We ran r²SCAN ΔSCF on r²SCAN+rVV10 geometries on an O atom (in OH; bonded to H, and to 2 Hf of the surface) of reacted H2O (split into OH (on Hf) and H (on N)) on amino-functionalized (001) facet of monoclinic-phase HfO₂, carrying 3.8 NH₂ bridges and 3.8 OH bridges per nm² (coverage 0.95 per nm²) (remark: its lab check passed, but had no case like this; the surface is metastable, as it has a lower form; other products may be lower) and found that its binding energy E_b of the oxygen 1s level with respect to the vacuum level of the surface without adsorbates (calibrated to one measured line) is 535.90 eV, its O 1s relative binding energy (substrate line set to zero) is 1.19 eV, its initial-state contribution to the substrate-referenced oxygen 1s binding-energy shift is 0.09 eV and its final-state relaxation term in BE(O 1s) − BE(substrate O 1s) is 1.10 eV.